Simulation summary

| formula | case | theory | remark | result |
|---|---|---|---|---|
| HBr on the Si/Ti-terminated C54 TiSi2(131) surface (a < b < c setting) | - | detailed balance with unit sticking on optB88-vdW//rev-vdW-DF2 | the same calculation in rev-vdW-DF2 missed its lab check on binding energies; some starts fell apart, so it may be short-lived | log10 of the thermal desorption rate constant k_des in s⁻¹ at 200 °C 7.4; log10 of the thermal desorption rate constant k_des in s⁻¹ at 300 °C 8.6; log10 of the thermal desorption rate constant k_des in s⁻¹ at 400 °C 9.4 |
| diffusion of the interstitial F in bulk C11b MoSi2 | - | r2SCAN | not checked against measurements | migration energy 0.47 eV |
| gaseous Pt(O2CH) | name: (formato)platinum | binary-encounter-Bethe (BEB) theory on Hartree-Fock orbitals with an ωB97M-V threshold | not checked against measurements; its ionization threshold is unsure | total cross section for ionization by electron impact at 10 eV 0.0737 Å²; total cross section for ionization by electron impact at 12 eV 0.487 Å² |
| gaseous NiCpH | name: (cyclopentadienyl)hydridonickel | binary-encounter-Bethe (BEB) theory on G0W0 levels//ωB97X-D3(BJ) | not checked against measurements | total cross section for ionization by electron impact at 10 eV 0.266 Å²; total cross section for ionization by electron impact at 12 eV 1.07 Å²; total cross section for ionization by electron impact at 15 eV 2.59 Å²; total cross section for ionization by electron impact at 20 eV 5.53 Å²; total cross section for ionization by electron impact at 30 eV 10.0 Å²; total cross section for ionization by electron impact at 50 eV 14.0 Å² |
| the aqueous cleavage of the In-As bond of In(OH)2(H2O)-AsH2 (a cluster model of InAs) by water | 3 further explicit waters, in pure water, hydrolysis | ωB97M-V/C-PCM//B3LYP-D4 | this method missed its lab check; the metal has fewer neighbors than in many solids, so may react far more easily than its film; the metal may hold too few waters; ωB97M-V's barriers on metals are below measured ones | activation free energy at 25 °C (largest rise from the reactants or any earlier minimum) 126.1 kJ mol⁻¹; log10 k (Eyring, per bond, k in s⁻¹, 25 °C, pure water) -9.3 |
| reaction Pt(CH3)2(CO)2(g) + 2 (CH3)2NNH2(g) → Pt(s) + 2 CH3NCH2(g) + 2 HCN(g) + 2 CO(g) + 5 H2(g) | - | ωB97M(2) with measured sublimation enthalpies | the same calculation in ωB97M-V missed its lab check | enthalpy change of the reaction at 298 K 3.21 eV |
| bare (100) surface of ZrN | ordered monolayer of the carboxylic acid C19H38O2 (R-COOH → RCOO* + ½ H2, R = octadecyl), 4.77 molecules per nm², 1 per cell | r²SCAN+rVV10 on rev-vdW-DF2 geometries | not checked against measurements | monolayer formation energy per molecule from the uncoated substrate and the vapor (negative values favorable) -4.56 eV; bare-surface work function Φ0 2.29 eV |
| monoclinic (P21/c) Hf0.25Zr0.75O2 with Ca on 6.25% of the cation sites and compensating vacancies on 3.12% of the O sites | stress-free, one quasi-random Zr23Hf7Ca2O62 cell | r²SCAN+rVV10 | - | direction-averaged clamped-strain static permittivity 18.7; lowest principal low-frequency permittivity at constant strain, electronic plus ionic 15.6; intermediate principal static dielectric constant at constant strain 19.7; ε_max^S (static, largest principal value) 20.8 |